MoSSe/MoSSe bilayer in AbA AbA stacking whose lower layer has its Se side up and upper layer its Se side down, sequence S-Mo-Se then Se-Mo-S from the bottom, at +2% biaxial strain, sites lettered from the bottom, anions in capitals | HSE06-D3(BJ) on r2SCAN+rVV10 geometries (remark: not checked against measurements; sensitive to the layer spacing, which this method didn't relax) | energy relative to AbA BcB stacking 129.85 meV per unit cell
Cl adatom on Br-precovered, Si-terminated TaSi2(10-12) (7.9 Br/nm²), 1.53 nm² cell | RPBE//rev-vdW-DF2 (remark: the same calculation in rev-vdW-DF2 missed its lab check on clean surfaces; the surface itself rearranges; the layer rearranges into a lower form than its reference; may include a further rebuilding of the surface) | adsorption energy (negative if bound) -1.93 eV | change in adsorption energy from the clean surface (positive if weaker) 1.18 eV
hexagonal Re in P6_3/mmc, F_i diffusion, at the highest saddle for diffusion in three dimensions, F next to 4 Re | r2SCAN meta-GGA | Bader charge of F -0.78 e | Bader volume of F 7.1 Å³
bare (110) surface of NiAl, ordered monolayer of the phosphonic acid C11H25O3P (R-PO(OH)2 → RPO3H* + ½ H2, R = undecyl), 3.46 molecules per nm², 2 per cell | rev-vdW-DF2 (remark: not checked against measurements) | reaction energy per molecule (from the uncoated surface and the gas, negative if favourable) -3.08 eV | reaction energy per area (from the uncoated surface and the gas, negative if favourable) -10.7 eV/nm² | work function of the uncoated surface 4.92 eV
4H-SiC, cadmium incorporated on the silicon sublattice, 4H polytype, charge 0, spin 1, on the hexagonal site of Si, about Cs symmetry, nucleus: Si with 4 C at 1.84 to 1.89 Å, 1.84 Å from the atom with the most spin, mean of 2 alike | HSE06 hybrid DFT (remark: the isotropic part lacks core polarization) | principal ²⁹Si hyperfine value (smallest in size) 10.0 MHz | principal ²⁹Si hyperfine value (middle in size) 10.6 MHz | principal ²⁹Si hyperfine value (largest in size) 10.7 MHz
single Pd atom adsorbed at a close-packed step of Pt(100) | r2SCAN+rVV10 (remark: the program warned about an electronic state) | energy at the step's foot relative to the terrace -0.138 eV
phosphorus at the coincidence-lattice interface between the (111) face of Rh and the (001) face of TiN, most stable site, one solute atom per 1.00 nm², matched at 16:11 surface cells, rotated by 4.3°, TiN strained by 2.4% and -0.8% | r2SCAN meta-GGA (remark: an idealized interface, with no sites tried inside the TiN) | shortest P-Rh distance from the solute 2.32 Å | shortest P-Ti distance from the solute 2.83 Å | Bader charge of the P solute -0.12 e | Voronoi volume of the P solute 12.7 Å³
cubic MgO in Fm-3m, aluminum incorporated on the magnesium sublattice next to the magnesium vacancy, charge -1, atom: O with 1 Al at 1.90 Å and 4 Mg at 2.00 to 2.20 Å, 1.9 Å from the defect | r2SCAN ΔSCF (remark: such values missed their lab check) | core-level O 1s binding-energy shift (relative to the perfect crystal) -0.56 eV | initial-state part of the O 1s shift (relative to the perfect crystal) -0.62 eV | final-state (screening) part of the O 1s shift (relative to the perfect crystal) 0.06 eV
TiF4 on Al-terminated Al3Ti(110) with 5.7 preadsorbed C2H5 per nm², 1.4 nm² cell | r2SCAN+rVV10//rev-vdW-DF2 (remark: the same calculation in rev-vdW-DF2 missed its lab check on clean surfaces; the surface itself rearranges; the layer rearranges into a higher form than its reference, and a lower one may exist; an adsorbed state may be short-lived) | adsorption energy (negative if bound) -1.13 eV | change in adsorption energy from the clean surface (positive if weaker) 1.56 eV
rearranged form of bare C54-TiSi2(001), after adsorbing 7.7 F per nm², reaction HF(g) → F(surface) + 1/2 H2(g), 1.57 nm² cell | RPBE//r2SCAN+rVV10 (remark: not checked against measurements; a rebuilt layer, which a real surface needn't reach) | mean reaction energy (from zero up to this coverage) -1.17 eV
reaction Mo(CH2CHCH2)Cp(CO)2* → Mo(CH2CHCH2)Cp(CO)* + CO* on Mo(110) precovered with 4.6 NH per nm², 1.75 nm² cell | harmonic transition-state theory on RPBE//rev-vdW-DF2 (remark: the barrier may be too high, as the path starts above the reactants' lowest state; may be too fast, as any rise to the separated fragments isn't counted) | log10 of the forward rate constant in s⁻¹ (200 °C) 5.6 | log10 of the forward rate constant in s⁻¹ (300 °C) 6.9 | log10 of the forward rate constant in s⁻¹ (400 °C) 7.8 | log10 of the reaction probability per collision from the gas (300 °C, if the layer doesn't block it) 0.0
amorphous indium-zinc oxide (1:3 In:Zn), O atom (bonded to 1 In and 3 Zn; 2.88 Å from the defect) at an O vacancy holding one H (charge +1; as H on metal; the missing O was bonded to 1 In and 3 Zn; nearest metals Zn at 1.8 Å, In at 2.1 Å, Zn at 2.5 Å, Zn at 2.6 Å and Zn at 2.9 Å) | LAK on r2SCAN geometries (remark: such values missed their lab check; a learned potential made the glass) | quadrupole coupling C_Q of ¹⁷O 2.33 MHz
wurtzite-structure Al0.67Sc0.33N containing 8.33 at.% calcium and 8.33 at.% titanium relative to total cations, stress-free, one quasi-random Al24Sc16Ti4Ca4N48 cell, single domain | r2SCAN+rVV10 (remark: functionals disagree widely) | clamped-ion piezoelectric constant e33 -0.51 C/m² | internal-strain part of the piezoelectric constant e33 3.43 C/m²
a shorted capacitor of polar (Pca21) Hf0.5Zr0.5O2 (001) between Ta-ended TaN(111) electrodes, 10 cation planes thick, ordered alloy, rock-salt TaN strained to fit the film, abrupt single-domain model, polarization counted from cubic fluorite, planes counted from the interface that the polarization points away from | r2SCAN+rVV10 (remark: not checked against measurements; an electrode reconstructed) | density of states at the Fermi level in cation plane 7 5e-05 per eV per cation | density of states at the Fermi level in cation plane 8 0.00073 per eV per cation | density of states at the Fermi level in cation plane 9 0.0082 per eV per cation | density of states at the Fermi level in cation plane 10 0.19 per eV per cation
homogeneous gas-phase protolytic reaction between WBr3F2 and HF producing WBr2F3 and HBr | ωB97X-D3(BJ) | reaction entropy at 298 K and 1 bar 13.4 J/(mol K) | zero-point contribution to the reaction enthalpy -5.0 kJ/mol
gaseous AlMe2(OH2), name: aquadimethylaluminium | binary-encounter-Bethe (BEB) theory on Hartree-Fock orbitals with an ωB97M-V threshold (remark: this method missed its lab check) | peak total electron-impact ionization cross section 12.4 Å²
clean W(110) surface, O atom (bonded to N, and to W of the surface) of intact adsorbed N2O, coverage 0.88 per nm² | RPBE ΔSCF on r2SCAN+rVV10 geometries (remark: not checked against measurements; at best metastable, as a reacted form is lower) | core-level O 1s binding-energy shift (relative to O bonded to N in gaseous N2O, after adding the adsorbate-free surface's work function) -6.25 eV
bixbyite In2O3 in Ia-3, N on O's site | HSE06 hybrid DFT (remark: an unsure finite-size correction; the host's gap may be too narrow; not checked against measurements) | transition level above valence band (+5/+3) 0.78 eV | transition level below conduction band (+5/+3) 1.82 eV
transition state of the gas-phase protolysis MoHCp2I + HI → MoCp2I2 + H2, singlet path | ωB97X-D3(BJ) | Mo-H distance (breaking bond) 2.64 Å | Mo-H Mayer bond order (breaking bond) 0.14 | H-I distance (breaking bond) 2.70 Å | H-I Mayer bond order (breaking bond) 0.03 | Mo-I distance (forming bond) 3.63 Å | Mo-I Mayer bond order (forming bond) 0.33
2H-WSe2 in P63/mmc, Mo on W's site next to interstitial H, 2H polytype, at the measured lattice, charge +1, Cs symmetry | DFT (PBEsol) | mean distance from H to 3 W neighbours (for the defect's H) 1.913 Å
amorphous In-Ga-Zn-O (In:Ga:Zn = 3:2:1), O atom (bonded to 2 In and 1 Ga; 3.27 Å from the defect) at an O vacancy holding one H (charge +1; as H on metal; the missing O was bonded to 2 In and 2 Ga; nearest metals Ga at 1.8 Å, Ga at 2.1 Å, In at 2.5 Å, In at 2.6 Å and In at 3.6 Å) | LAK on r2SCAN geometries (remark: such values missed their lab check; a learned potential made the glass) | quadrupole coupling C_Q of ¹⁷O -3.62 MHz
bond-breaking step N2O* → NO* + nitrogen adatom on ruthenium (0001) with a preadsorbed PF3 density of 2.9 nm⁻², 1.02 nm² cell | optB88-vdW//rev-vdW-DF2 (remark: the same calculation in rev-vdW-DF2 missed its lab check on clean surfaces' barriers) | activation barrier from the adsorbed reactant 0.10 eV | reverse activation barrier from the separately adsorbed products 2.21 eV | energy of the transition state relative to the gas-phase reactant -1.07 eV | energy of the transition state less that on the clean surface, both relative to the gas 0.08 eV
amorphous indium-zinc oxide (1:5 In:Zn), Zn atom (with a share of the trapped electrons; neighbours O at 1.95 and 2.00 Å; nearest metal Zn at 2.37 Å; 4.43 Å from the defect) at interstitial H (charge -1; as a hydroxyl; nearest metals Zn at 2.4 Å, Zn at 2.5 Å, Zn at 2.7 Å, Zn at 2.8 Å and Zn at 2.8 Å) | HSE06 on r2SCAN geometries (remark: such values missed their lab check; a learned potential made the glass; it may ionize in a larger cell; metals trap two of the electrons, and in HSE06 such forms are almost never as stable as charge +1) | quadrupole coupling C_Q of ⁶⁷Zn 42.3 MHz | field-gradient asymmetry η 0.41
MoI* dissociation to Mo* and I* on the Si-terminated Mo5Si3(110) surface | rev-vdW-DF2 (remark: this method missed its lab check) | activation barrier from the adsorbed reactant 1.25 eV
β-Si3N4(0001) with surface group densities of 6.0 nm⁻² for NH2 and 6.0 nm⁻² for NH, etch step (*N)2(*NH)SiH + HF(g) → (*N)2(*NH)SiF + H2(g) (HF replacing H), 1.50 nm² cell | HSE06-D3(BJ)//r2SCAN+rVV10 with a CCSD(T) cluster correction (remark: r2SCAN+rVV10 missed its lab check on barriers) | activation barrier (from the adsorbed state) 2.05 eV
V_O with OH added near the Si4O5N2/Si(001) interface, 0.3 Å into the amorphous Si4O5N2 from interface 1 | HSE06 hybrid DFT (remark: one site in one model; its depth differs with its charge) | net spin moment (charge state -1) 0.00 μB
hexagonal GaN, fluorine incorporated on the nitrogen sublattice next to phosphorus incorporated on the nitrogen sublattice, charge +1, spin 1/2, about C1 symmetry, nucleus: N with 4 Ga at 1.92 to 1.96 Å, 3.43 Å from the atom with the most spin, mean of 2 alike | r2SCAN on HSE06 geometries (remark: this charge is never the stable one; the sign means little, as η is near 1) | quadrupole coupling eQVzz/h of ¹⁴N 0.33 MHz
gaseous Re(SiClF2)Cl4 | ωB97M-V//ωB97X-D3(BJ) (remark: the singlet is spin-contaminated, so the true gap may be twice this; strong spin-orbit coupling is left out) | energy of the singlet relative to the triplet 29.5 kJ/mol
gaseous Co(iPr-amd)2, name: bis(N,N'-diisopropylacetamidinato)cobalt | G0W0@ωB97X-D3(BJ)//ωB97X-D3(BJ) (remark: not checked against measurements) | binding energy of occupied level 19 (counted from the highest, with levels of like energy grouped) 12.1 eV | binding energy of occupied level 20 (counted from the highest, with levels of like energy grouped) 12.2 eV | binding energy of occupied level 21 (counted from the highest, with levels of like energy grouped) 12.2 eV | binding energy of occupied level 22 (counted from the highest, with levels of like energy grouped) 12.5 eV | binding energy of occupied level 23 (counted from the highest, with levels of like energy grouped) 12.5 eV | binding energy of occupied level 24 (counted from the highest, with levels of like energy grouped) 12.9 eV
two-layer slab of CdI2-type CaBr2 stacked parallel as AbC BcA, sites lettered from the bottom, anions in capitals | rev-vdW-DF2 (remark: not checked against measurements) | valence band maximum relative to the vacuum above -7.572 eV | conduction band minimum relative to the vacuum above -2.922 eV
orthorhombic TiSi in Pnma, nickel incorporated on the silicon sublattice | RPBE on r2SCAN geometries (remark: not checked against measurements) | solution energy (against bulk Ni and bulk Si) 0.72 eV
polar Pca2₁ phase of Hf0.5Zr0.5O2 with 3.12 cat.% Ba and compensating vacancies on 1.56% of O sites, clamped to the polar phase's (111) plane at +2% biaxial strain, in its own lowest orientation, one quasi-random Zr16Hf15BaO63 cell | r2SCAN meta-GGA (remark: not checked against measurements) | energy relative to the polar Pca21 film 0.0 meV per formula unit